| Compound | Symmetry | Functional | Remark | Average DOS within approximately ±0.2 eV of the Fermi level [states/eV per atom] |
|---|---|---|---|---|
| monoclinic Sr2ZnCd3Ge2Si2 | C2 | DFT-r2SCAN | - | 0.207 |
| orthorhombic Pb3GeO | Imma | DFT-HSE06 | doubtful | 0.184 |